Relaxed structures from a DFT study of SiH3SiH2SiH2 adsorbed on Si-terminated CoSi2(111) precovered with 4.0 (Cp) per nm²

They can include metastable forms and reference structures, such as a clean host or a free molecule. Learned potentials proposed many of the starting structures, and made any amorphous part.

A slab (C30Co48H37Si99), relaxed in rev-vdW-DF2 with the first 72 atoms held:
214
Lattice="13.1029 0 0 -6.5515 11.3475 0 0 0 30" pbc="T T F"
Si 4.368 0 6
Si 10.919 0 6
Si 1.092 1.891 6
Si 7.643 1.891 6
Si -2.184 3.783 6
Si 4.368 3.783 6
Si 1.092 5.674 6
Si 7.643 5.674 6
Si -2.184 7.565 6
Si 4.368 7.565 6
Si -5.46 9.456 6
Si 1.092 9.456 6
Co 2.184 0 6.772
Co 8.735 0 6.772
Co -1.092 1.891 6.772
Co 5.46 1.891 6.772
Co 2.184 3.783 6.772
Co 8.735 3.783 6.772
Co -1.092 5.674 6.772
Co 5.459 5.674 6.772
Co -4.368 7.565 6.772
Co 2.184 7.565 6.772
Co -1.092 9.456 6.772
Co 5.459 9.456 6.772
Si 0 0 7.544
Si 6.551 0 7.544
Si 3.276 1.891 7.544
Si 9.827 1.891 7.544
Si 0 3.783 7.544
Si 6.551 3.783 7.544
Si -3.276 5.674 7.544
Si 3.276 5.674 7.544
Si 0 7.565 7.544
Si 6.551 7.565 7.544
Si -3.276 9.456 7.544
Si 3.276 9.456 7.544
Si 2.184 0 9.088
Si 8.735 0 9.088
Si -1.092 1.891 9.088
Si 5.46 1.891 9.088
Si 2.184 3.783 9.088
Si 8.735 3.783 9.088
Si -1.092 5.674 9.088
Si 5.459 5.674 9.088
Si -4.368 7.565 9.088
Si 2.184 7.565 9.088
Si -1.092 9.456 9.088
Si 5.459 9.456 9.088
Co 0 0 9.861
Co 6.551 0 9.861
Co 3.276 1.891 9.861
Co 9.827 1.891 9.861
Co 0 3.783 9.861
Co 6.551 3.783 9.861
Co -3.276 5.674 9.861
Co 3.276 5.674 9.861
Co 0 7.565 9.861
Co 6.551 7.565 9.861
Co -3.276 9.456 9.861
Co 3.276 9.456 9.861
Si 4.368 0 10.633
Si 10.919 0 10.633
Si 1.092 1.891 10.633
Si 7.643 1.891 10.633
Si -2.184 3.783 10.633
Si 4.368 3.783 10.633
Si 1.092 5.674 10.633
Si 7.643 5.674 10.633
Si -2.184 7.565 10.633
Si 4.368 7.565 10.633
Si -5.46 9.456 10.633
Si 1.092 9.456 10.633
Si 13.09 0.011 12.168
Si 3.266 1.914 12.185
Si 9.83 1.887 12.175
Si -0.014 3.797 12.17
Si 6.556 3.773 12.164
Si 3.294 5.696 12.169
Si 9.837 5.654 12.179
Si -0.009 7.56 12.171
Si 6.55 7.555 12.175
Si -3.288 9.434 12.166
Si 3.296 9.472 12.181
Si 0 11.342 12.159
Co 7.641 1.88 12.948
Co 1.094 5.678 12.944
Co 7.636 5.658 12.929
Co 1.093 9.457 12.925
Co 7.613 9.46 12.942
Co -2.2 11.344 12.931
Co 10.937 0.021 12.976
Co 1.061 1.909 12.964
Co 4.378 3.806 12.976
Co 10.929 3.758 12.999
Co -2.188 7.553 12.994
Co 4.38 7.583 12.963
Si 2.173 0.004 13.611
Si 5.455 1.884 13.623
Si 2.189 3.797 13.635
Si 8.725 7.553 13.64
Si -1.089 9.452 13.627
Si 8.731 3.771 13.667
Si -1.082 5.665 13.702
Si 5.485 5.694 13.736
Si 2.188 7.576 13.663
Si 2.185 11.342 13.683
Si 12.004 1.897 13.802
Si 5.454 9.475 13.757
Si -5.426 9.422 15.232
Si 1.093 9.437 15.237
Si 10.929 0.039 15.266
Si 7.696 1.835 15.271
Si 1.077 1.948 15.259
Si 4.483 3.854 15.3
Si 7.709 5.642 15.259
Si 1.126 5.748 15.268
Si 4.443 7.529 15.265
Si -2.187 11.289 15.254
Si -2.155 3.778 15.351
Si -2.133 7.491 15.418
Co 2.164 0.015 15.872
Co 5.48 1.852 15.874
Co 2.254 3.818 15.886
Co 8.747 3.776 15.934
Co -4.329 7.548 15.899
Co 2.256 7.591 15.938
Co -1.079 9.424 15.877
Co -1.008 5.625 15.973
Co 2.238 11.294 15.999
Co 5.6 5.736 16.143
Co 5.471 9.482 16.153
Co -1.089 1.9 16.257
Si 3.321 1.895 16.452
Si -6.506 11.338 16.51
Si 6.701 7.614 16.639
Si 3.257 9.444 16.6
Si -0.012 11.313 16.616
Si 0.129 3.82 16.713
Si 3.29 5.7 16.68
Si -3.304 9.472 16.705
Si 9.729 1.926 16.772
Si 6.599 3.665 16.752
Si -3.244 5.631 16.826
Si 0.09 7.605 16.829
C 2.322 11.081 18.09
C -0.577 1.017 18.226
C 5.525 5.434 18.185
C -0.827 2.475 18.265
Si 5.423 8.985 18.359
C 0.824 11.089 18.396
H 11.74 0.328 18.537
C 9.391 1.119 18.537
C 4.04 5.487 18.488
H 6.687 7.977 18.475
H 4.727 0.194 18.577
H 11.339 2.891 18.642
C 6.006 4.035 18.568
H -2.152 8.881 18.62
C -3 9.595 18.644
C 0.782 0.822 18.749
C 0.438 3.108 18.701
H 1.445 5.656 18.66
H 6.064 6.215 18.728
H 2.807 10.277 18.691
C -3.186 5.874 18.806
H -0.955 6.843 18.846
H -2.859 6.928 18.774
C -0.002 7.388 18.836
H 4.363 7.994 18.759
H 0.452 10.126 18.766
C 1.364 2.042 18.968
H 3.717 6.394 19.013
H -5.318 11.202 18.967
H 10.313 1.096 19.131
C -2.506 10.907 19.138
C 4.812 3.387 19.158
H 6.898 4.009 19.207
C 3.745 4.22 19.163
C 1.138 6.527 19.23
C 7.185 0.899 19.29
C 8.281 1.683 19.332
H 2.38 2.157 19.327
H 0.454 4.018 19.304
H 7.737 6.296 19.261
H -1.203 4.932 19.395
C 8.639 5.768 19.547
H 4.814 2.387 19.588
H 2.78 4.014 19.617
C -2.26 5.035 19.607
H -4.468 8.203 19.716
C -3.947 9.155 19.708
H 6.259 1.091 19.825
H 8.38 2.619 19.88
C -0.012 8.444 19.887
H -0.792 9.188 20.026
C 1.743 7.044 20.34
C -3.052 11.165 20.358
C 8.802 4.962 20.632
Si 5.401 9.828 20.572
C 10.177 4.498 20.665
C -3.934 10.07 20.718
C 1.018 8.225 20.755
H 3.96 10.211 20.774
H 2.614 6.635 20.852
H 3.676 0.699 20.975
H 6.235 11.001 20.97
H 5.23 6.731 21.273
H 10.604 3.844 21.426
H 8.036 4.715 21.368
H 1.24 8.82 21.641
H -4.486 9.996 21.655
Si 5.849 7.941 21.9
H 7.321 7.709 22.004
H 5.29 8.096 23.278

A slab (C30Co48H37Si99), relaxed in rev-vdW-DF2 with the first 72 atoms held:
214
Lattice="13.1029 0 0 -6.5515 11.3475 0 0 0 30" pbc="T T F"
Si 4.368 0 6
Si 10.919 0 6
Si 1.092 1.891 6
Si 7.643 1.891 6
Si -2.184 3.783 6
Si 4.368 3.783 6
Si 1.092 5.674 6
Si 7.643 5.674 6
Si -2.184 7.565 6
Si 4.368 7.565 6
Si -5.46 9.456 6
Si 1.092 9.456 6
Co 2.184 0 6.772
Co 8.735 0 6.772
Co -1.092 1.891 6.772
Co 5.46 1.891 6.772
Co 2.184 3.783 6.772
Co 8.735 3.783 6.772
Co -1.092 5.674 6.772
Co 5.459 5.674 6.772
Co -4.368 7.565 6.772
Co 2.184 7.565 6.772
Co -1.092 9.456 6.772
Co 5.459 9.456 6.772
Si 0 0 7.544
Si 6.551 0 7.544
Si 3.276 1.891 7.544
Si 9.827 1.891 7.544
Si 0 3.783 7.544
Si 6.551 3.783 7.544
Si -3.276 5.674 7.544
Si 3.276 5.674 7.544
Si 0 7.565 7.544
Si 6.551 7.565 7.544
Si -3.276 9.456 7.544
Si 3.276 9.456 7.544
Si 2.184 0 9.088
Si 8.735 0 9.088
Si -1.092 1.891 9.088
Si 5.46 1.891 9.088
Si 2.184 3.783 9.088
Si 8.735 3.783 9.088
Si -1.092 5.674 9.088
Si 5.459 5.674 9.088
Si -4.368 7.565 9.088
Si 2.184 7.565 9.088
Si -1.092 9.456 9.088
Si 5.459 9.456 9.088
Co 0 0 9.861
Co 6.551 0 9.861
Co 3.276 1.891 9.861
Co 9.827 1.891 9.861
Co 0 3.783 9.861
Co 6.551 3.783 9.861
Co -3.276 5.674 9.861
Co 3.276 5.674 9.861
Co 0 7.565 9.861
Co 6.551 7.565 9.861
Co -3.276 9.456 9.861
Co 3.276 9.456 9.861
Si 4.368 0 10.633
Si 10.919 0 10.633
Si 1.092 1.891 10.633
Si 7.643 1.891 10.633
Si -2.184 3.783 10.633
Si 4.368 3.783 10.633
Si 1.092 5.674 10.633
Si 7.643 5.674 10.633
Si -2.184 7.565 10.633
Si 4.368 7.565 10.633
Si -5.46 9.456 10.633
Si 1.092 9.456 10.633
Si 6.584 3.73 12.132
Si -3.211 5.675 12.147
Si 6.551 7.64 12.143
Si 13.094 0 12.171
Si 3.3 1.909 12.179
Si 9.836 1.876 12.182
Si 0.006 3.802 12.172
Si 3.214 5.682 12.169
Si -0.011 7.547 12.175
Si 3.284 9.428 12.187
Si -3.294 9.462 12.182
Si 0.014 11.336 12.18
Co 7.726 5.701 12.838
Co 1.095 1.907 12.904
Co 1.094 9.428 12.933
Co 4.386 0.016 12.969
Co 7.631 1.885 13.005
Co -2.155 3.795 12.971
Co 4.388 3.798 13.013
Co 1.065 5.683 13.049
Co -2.184 7.557 12.952
Co 7.6 9.474 13.018
Co 4.376 11.312 12.985
Co 4.349 7.549 13.082
Si 5.569 5.679 13.253
Si 2.183 0.021 13.628
Si 8.752 3.801 13.587
Si -1.086 1.883 13.65
Si 2.177 3.776 13.684
Si 8.706 7.588 13.69
Si -1.1 9.459 13.696
Si 2.183 11.332 13.69
Si 5.47 1.866 13.802
Si -1.109 5.667 13.817
Si 2.145 7.56 13.796
Si 5.436 9.464 13.867
Si 7.481 5.669 15.091
Si 1.056 1.958 15.209
Si -2.316 7.555 15.185
Si 1.049 9.448 15.209
Si 10.926 0.025 15.333
Si 4.354 3.608 15.329
Si 10.881 3.75 15.303
Co 5.208 5.65 15.346
Si -2.14 11.317 15.302
Si 7.595 1.84 15.354
Si 1.014 5.607 15.389
Si 4.252 7.679 15.389
Si 7.536 9.452 15.362
Co 8.626 3.801 15.82
Co 2.169 0.02 15.874
Co -1.101 1.931 15.907
Co 2.216 3.795 15.975
Co 8.558 7.501 16.028
Co -1.163 9.356 16.034
Co 2.157 11.31 15.955
Co 2.087 7.551 16.242
Co 5.476 1.827 16.265
Co -1.217 5.672 16.285
Si 9.641 5.631 16.425
Co 5.415 9.46 16.371
Si -0.067 7.563 16.528
Si 3.197 1.851 16.608
Si 6.449 3.994 16.603
Si -3.395 9.49 16.615
Si 0.049 0.151 16.695
Si 6.329 7.282 16.667
Si 3.125 9.493 16.678
Si 9.731 1.909 16.768
Si 3.337 5.657 16.824
Si 0.035 11.183 16.79
Si 0.037 3.714 16.911
C -3.583 6.986 17.989
C -1.498 8.349 17.968
C -2.343 6.047 18.06
C -1.115 6.848 18.084
C 6.108 1.563 18.208
C 5.886 6.27 18.247
C -3.028 8.415 18.157
C 4.675 1.863 18.315
C 5.359 10.537 18.324
H 4.357 10.949 18.305
H 6.891 2.288 18.445
C 6.465 4.848 18.4
H 4.392 2.889 18.549
C 4.369 6.018 18.498
Si 1.942 8.088 18.564
C 5.685 9.182 18.599
C 13.08 0.035 18.665
C 6.301 0.171 18.731
H 7.528 4.86 18.662
H 8.752 6.701 18.718
H -0.954 8.943 18.698
C 9.821 2.051 18.762
H 10.927 2.164 18.814
H 0.728 4.971 18.808
H -2.389 5.228 18.773
H 4.931 8.435 18.814
H 2.534 3.103 18.914
C 0.429 3.906 18.893
H -0.407 6.589 18.88
H 3.885 6.928 18.878
H 0.806 9.016 18.871
H 9.266 4.239 18.989
C 4.086 0.768 19.089
H -0.169 1.036 19.075
H -3.298 8.825 19.145
H 6.236 6.804 19.15
C 7.007 9.181 19.198
C -5.615 10.455 19.25
H 1.54 6.793 19.259
C -1.533 11.158 19.335
H 0.674 11.294 19.265
H 3.052 0.778 19.415
C 1.574 3.118 19.41
C 9.204 3.242 19.401
C 5.608 4.33 19.519
C 4.428 4.98 19.562
H 7.532 8.296 19.55
H -4.641 10.734 19.638
H 3.116 11.252 19.556
C 9.421 0.951 19.686
C -0.616 3.695 19.932
H -1.702 10.263 19.931
H -1.6 4.15 19.958
H 5.905 3.514 20.177
H 3.608 4.774 20.251
C 1.234 2.514 20.583
C 8.581 2.89 20.558
C 8.726 1.459 20.739
Si 3.021 8.6 20.654
C -0.135 2.867 20.903
H 3.854 9.822 20.875
H 3.846 7.438 21.125
H 1.877 1.882 21.196
H 8.065 3.564 21.241
H 8.325 0.887 21.576
H 0.132 7.645 21.633
H 0.382 10.044 21.711
H -0.685 2.534 21.783
Si 1.083 8.748 21.98
H 1.367 8.677 23.447

A slab (C30Co48H37Si99), relaxed in rev-vdW-DF2 with the first 72 atoms held:
214
Lattice="13.1029 0 0 -6.5515 11.3475 0 0 0 30" pbc="T T F"
Si 4.368 0 6
Si 10.919 0 6
Si 1.092 1.891 6
Si 7.643 1.891 6
Si -2.184 3.783 6
Si 4.368 3.783 6
Si 1.092 5.674 6
Si 7.643 5.674 6
Si -2.184 7.565 6
Si 4.368 7.565 6
Si -5.46 9.456 6
Si 1.092 9.456 6
Co 2.184 0 6.772
Co 8.735 0 6.772
Co -1.092 1.891 6.772
Co 5.46 1.891 6.772
Co 2.184 3.783 6.772
Co 8.735 3.783 6.772
Co -1.092 5.674 6.772
Co 5.459 5.674 6.772
Co -4.368 7.565 6.772
Co 2.184 7.565 6.772
Co -1.092 9.456 6.772
Co 5.459 9.456 6.772
Si 0 0 7.544
Si 6.551 0 7.544
Si 3.276 1.891 7.544
Si 9.827 1.891 7.544
Si 0 3.783 7.544
Si 6.551 3.783 7.544
Si -3.276 5.674 7.544
Si 3.276 5.674 7.544
Si 0 7.565 7.544
Si 6.551 7.565 7.544
Si -3.276 9.456 7.544
Si 3.276 9.456 7.544
Si 2.184 0 9.088
Si 8.735 0 9.088
Si -1.092 1.891 9.088
Si 5.46 1.891 9.088
Si 2.184 3.783 9.088
Si 8.735 3.783 9.088
Si -1.092 5.674 9.088
Si 5.459 5.674 9.088
Si -4.368 7.565 9.088
Si 2.184 7.565 9.088
Si -1.092 9.456 9.088
Si 5.459 9.456 9.088
Co 0 0 9.861
Co 6.551 0 9.861
Co 3.276 1.891 9.861
Co 9.827 1.891 9.861
Co 0 3.783 9.861
Co 6.551 3.783 9.861
Co -3.276 5.674 9.861
Co 3.276 5.674 9.861
Co 0 7.565 9.861
Co 6.551 7.565 9.861
Co -3.276 9.456 9.861
Co 3.276 9.456 9.861
Si 4.368 0 10.633
Si 10.919 0 10.633
Si 1.092 1.891 10.633
Si 7.643 1.891 10.633
Si -2.184 3.783 10.633
Si 4.368 3.783 10.633
Si 1.092 5.674 10.633
Si 7.643 5.674 10.633
Si -2.184 7.565 10.633
Si 4.368 7.565 10.633
Si -5.46 9.456 10.633
Si 1.092 9.456 10.633
Si 0.004 0.011 12.165
Si 3.279 1.892 12.166
Si 9.815 1.877 12.175
Si 0.002 3.805 12.164
Si 6.552 3.766 12.184
Si 3.301 5.676 12.187
Si 9.819 5.673 12.166
Si -0.007 7.566 12.175
Si 6.54 7.571 12.178
Si 3.292 9.447 12.167
Si -3.294 9.473 12.177
Si 0.011 11.329 12.174
Co 1.089 1.911 12.931
Co 10.914 3.776 12.947
Co 1.106 5.7 12.943
Co 7.632 5.68 12.929
Co -2.201 7.573 12.934
Co 1.116 9.428 12.941
Co 4.386 11.33 12.933
Co 4.388 0.02 12.974
Co 7.615 1.873 12.994
Co 4.381 3.755 12.967
Co 4.37 7.585 12.999
Co 7.613 9.467 12.973
Si 2.185 0.019 13.627
Si 8.728 3.78 13.635
Si -1.096 5.678 13.633
Si -1.094 9.457 13.648
Si -1.091 1.91 13.691
Si 2.188 3.806 13.682
Si 5.464 5.659 13.694
Si 8.722 7.565 13.674
Si 2.186 11.338 13.684
Si 5.451 1.88 13.81
Si 2.205 7.556 13.779
Si 5.472 9.448 13.792
Si 10.951 0.009 15.163
Si 1.127 2.007 15.216
Si 1.068 5.701 15.242
Si 1.094 9.402 15.212
Si 4.383 0.002 15.317
Si 7.602 1.788 15.323
Si 4.358 3.7 15.279
Si 10.904 3.784 15.292
Si 7.657 5.686 15.271
Si -2.256 7.606 15.275
Si 4.464 7.55 15.306
Si 7.658 9.4 15.308
Co 2.173 0.022 15.868
Co 8.694 3.737 15.889
Co -1.14 5.713 15.889
Co 8.718 7.546 15.95
Co -1.054 9.455 15.91
Co -1.054 1.886 16.014
Co 2.179 3.877 16.002
Co 5.448 5.614 15.971
Co 2.254 11.254 15.991
Co 2.214 7.536 16.238
Co 5.414 1.846 16.282
Co 5.49 9.456 16.277
Si 0.074 0.056 16.447
Si 3.272 9.416 16.523
Si 9.797 1.913 16.599
Si 6.57 3.784 16.586
Si -0.061 7.555 16.555
Si -0.074 3.853 16.688
Si 3.33 5.644 16.669
Si -3.243 9.512 16.727
Si 0.082 11.241 16.747
Si 3.093 1.877 16.773
Si 9.819 5.636 16.811
Si 6.602 7.413 16.924
C 11.963 0.805 17.958
C 3.251 10.912 17.981
C 10.443 0.954 18.138
C 2.217 4.121 18.078
C 4.423 9.9 18.091
C 5.699 10.628 18.058
C 5.401 1.16 18.231
C 5.81 2.565 18.365
H 4.413 0.797 18.532
C 2.693 2.721 18.535
C 0.716 4.183 18.454
Si 1.75 7.728 18.514
H 5.082 3.342 18.588
C 6.567 0.331 18.683
H -0.548 1.372 18.675
H 9.447 3.13 18.721
H 2.763 4.892 18.682
C -3.264 9.434 18.691
H 2.468 10.696 18.711
H 0.347 5.166 18.777
C 9.633 5.373 18.764
H 8.546 5.601 18.813
H 5.202 7.6 18.778
H -3.92 8.539 18.752
H 6.453 10.315 18.782
C 6.236 7.228 18.893
H 1.308 9.125 18.88
H 4.323 9.143 18.874
H 5.595 5.071 19.032
H 0.475 7.018 18.964
H 10.242 1.369 19.139
C 7.066 2.559 19.11
H 3.638 2.74 19.09
H -4.837 11.006 19.131
C 9.876 3.984 19.22
H -1.242 8.475 19.157
H -0.187 10.747 19.21
C 7.497 1.28 19.283
C -2.003 9.196 19.445
C -3.907 10.54 19.439
C 1.624 2.275 19.458
C 0.567 3.108 19.452
H 7.545 3.459 19.482
C 6.162 5.872 19.488
H 8.383 0.995 19.846
C -2.736 6.183 19.769
H -2.745 7.259 19.821
H 7.263 9.05 19.848
C 7.011 7.997 19.901
H 1.719 1.418 20.118
H -0.316 3.01 20.078
C 10.622 3.991 20.356
C -1.973 10.007 20.538
C -3.15 10.857 20.527
Si 2.876 7.34 20.594
C -2.159 5.365 20.692
C 6.823 5.854 20.681
H 4.185 8.065 20.731
H 3.825 4.207 20.78
H 10.901 3.115 20.945
C 7.365 7.174 20.928
H 3.185 0.275 21.273
H 6.929 4.997 21.348
H -1.182 10.045 21.287
H 1.93 8.063 21.516
Si 3.108 5.229 21.6
H -1.583 5.688 21.559
H 7.958 7.458 21.797
H 1.756 4.691 21.946
H 3.88 5.412 22.868

A slab (C30Co48H37Si99), relaxed in rev-vdW-DF2 with the first 72 atoms held:
214
Lattice="13.1029 0 0 -6.5515 11.3475 0 0 0 30" pbc="T T F"
Si 4.368 0 6
Si 10.919 0 6
Si 1.092 1.891 6
Si 7.643 1.891 6
Si -2.184 3.783 6
Si 4.368 3.783 6
Si 1.092 5.674 6
Si 7.643 5.674 6
Si -2.184 7.565 6
Si 4.368 7.565 6
Si -5.46 9.456 6
Si 1.092 9.456 6
Co 2.184 0 6.772
Co 8.735 0 6.772
Co -1.092 1.891 6.772
Co 5.46 1.891 6.772
Co 2.184 3.783 6.772
Co 8.735 3.783 6.772
Co -1.092 5.674 6.772
Co 5.459 5.674 6.772
Co -4.368 7.565 6.772
Co 2.184 7.565 6.772
Co -1.092 9.456 6.772
Co 5.459 9.456 6.772
Si 0 0 7.544
Si 6.551 0 7.544
Si 3.276 1.891 7.544
Si 9.827 1.891 7.544
Si 0 3.783 7.544
Si 6.551 3.783 7.544
Si -3.276 5.674 7.544
Si 3.276 5.674 7.544
Si 0 7.565 7.544
Si 6.551 7.565 7.544
Si -3.276 9.456 7.544
Si 3.276 9.456 7.544
Si 2.184 0 9.088
Si 8.735 0 9.088
Si -1.092 1.891 9.088
Si 5.46 1.891 9.088
Si 2.184 3.783 9.088
Si 8.735 3.783 9.088
Si -1.092 5.674 9.088
Si 5.459 5.674 9.088
Si -4.368 7.565 9.088
Si 2.184 7.565 9.088
Si -1.092 9.456 9.088
Si 5.459 9.456 9.088
Co 0 0 9.861
Co 6.551 0 9.861
Co 3.276 1.891 9.861
Co 9.827 1.891 9.861
Co 0 3.783 9.861
Co 6.551 3.783 9.861
Co -3.276 5.674 9.861
Co 3.276 5.674 9.861
Co 0 7.565 9.861
Co 6.551 7.565 9.861
Co -3.276 9.456 9.861
Co 3.276 9.456 9.861
Si 4.368 0 10.633
Si 10.919 0 10.633
Si 1.092 1.891 10.633
Si 7.643 1.891 10.633
Si -2.184 3.783 10.633
Si 4.368 3.783 10.633
Si 1.092 5.674 10.633
Si 7.643 5.674 10.633
Si -2.184 7.565 10.633
Si 4.368 7.565 10.633
Si -5.46 9.456 10.633
Si 1.092 9.456 10.633
Si 0 0.021 12.167
Si 3.275 1.924 12.19
Si 9.851 1.895 12.167
Si -0.017 3.794 12.168
Si 6.553 3.791 12.164
Si 3.303 5.699 12.178
Si 9.82 5.651 12.185
Si -0.023 7.551 12.16
Si 6.565 7.554 12.174
Si -3.297 9.448 12.168
Si 3.325 9.445 12.172
Si -0.01 11.34 12.152
Co 4.361 0.003 12.945
Co 7.639 1.899 12.914
Co 1.092 5.683 12.927
Co 1.102 9.433 12.895
Co 7.607 9.468 12.945
Co 10.956 0.009 12.988
Co 1.068 1.918 12.958
Co 4.391 3.826 12.994
Co 10.928 3.754 13.017
Co 7.622 5.66 12.98
Co -2.201 7.558 12.975
Co 4.422 7.568 13.009
Si 2.184 11.342 13.522
Si 2.172 0.015 13.619
Si 5.463 1.892 13.64
Si 2.186 3.804 13.634
Si 2.199 7.57 13.64
Si -1.082 9.448 13.608
Si 8.731 3.77 13.679
Si -1.088 5.672 13.669
Si 8.717 7.56 13.655
Si -1.086 1.892 13.811
Si 5.494 5.683 13.831
Si 5.458 9.48 13.799
Si 7.651 1.88 15.218
Si 1.102 5.758 15.237
Si -5.451 9.45 15.237
Si 1.066 9.394 15.202
Si 10.977 0.021 15.308
Si 1.086 1.963 15.268
Si 4.474 3.807 15.311
Si 7.702 5.605 15.332
Si 4.456 7.566 15.307
Si -2.194 11.301 15.281
Si -2.124 3.762 15.376
Si -2.19 7.516 15.384
Co 2.18 11.318 15.684
Co 2.157 0.024 15.88
Co 5.462 1.851 15.91
Co 2.254 3.847 15.893
Co -1.041 5.665 15.925
Co 2.276 7.605 15.915
Co 8.725 7.556 15.914
Co -1.107 9.409 15.853
Co 8.798 3.716 15.952
Co 5.454 9.492 16.248
Co -1.037 1.917 16.272
Co 5.556 5.671 16.331
Si 3.273 1.896 16.522
Si 3.296 5.721 16.549
Si 0.046 11.302 16.538
Si 6.661 7.633 16.62
Si -6.469 11.336 16.641
Si 9.738 1.758 16.716
Si 6.674 3.626 16.748
Si 0.118 3.906 16.745
Si -3.332 9.478 16.69
Si 3.183 9.54 16.717
Si -3.224 5.674 16.822
Si 0.087 7.587 16.779
C -1.02 2.492 18.218
C 2.406 10.629 18.178
C -0.379 1.157 18.311
C 6.048 5.276 18.32
C 0.867 10.843 18.267
C 4.615 5.537 18.401
C 9.496 0.72 18.451
H 1.611 5.543 18.541
Si 5.355 9.015 18.491
H 0.35 9.914 18.537
H 4.902 0.024 18.609
H 11.073 2.667 18.588
H -2.257 8.757 18.592
C -3.021 9.56 18.611
H 12.105 0.346 18.716
C -0.016 3.496 18.697
H 8.983 3.505 18.744
C 6.268 3.833 18.665
H 6.767 6.005 18.693
H 4.267 6.514 18.743
C 9.575 5.668 18.829
H 8.594 6.169 18.753
H -0.793 6.611 18.8
C 0.122 7.231 18.753
H 6.395 7.92 18.844
H 10.49 0.697 18.906
C 4.015 4.309 18.915
H 4.104 8.239 18.854
C 0.901 1.378 19.003
C 4.949 3.33 19.049
H 2.958 4.213 19.106
C 1.328 6.434 19.091
H 2.641 10.036 19.092
C -2.414 10.809 19.136
H -0.381 4.367 19.25
H 1.581 0.575 19.272
C 7.319 0.557 19.297
C 1.072 2.697 19.262
H 7.125 3.573 19.288
C 9.486 4.274 19.318
C 8.479 1.235 19.403
H 4.75 2.307 19.364
H -4.706 8.349 19.567
C -4.07 9.229 19.614
C 0.102 8.277 19.814
H 6.423 0.76 19.881
H 1.893 3.095 19.851
C -2.69 6.332 19.861
H -2.503 7.394 19.929
H -0.7 8.995 19.976
H 8.652 2.049 20.102
C 1.951 6.972 20.178
C -2.989 11.123 20.329
C 10.214 4.134 20.462
C 1.184 8.116 20.63
C -4.01 10.133 20.631
H 2.857 6.597 20.654
Si 5.354 9.982 20.661
C -2.326 5.421 20.809
H 3.797 0.636 20.957
H 10.377 3.21 21.021
H 3.952 10.43 20.959
H 6.26 11.126 20.987
H 1.419 8.726 21.503
H -4.619 10.127 21.533
H 5.003 6.955 21.561
H -1.724 5.632 21.693
H 7.287 7.708 21.79
Si 5.859 8.106 21.984
H 5.627 8.352 23.44
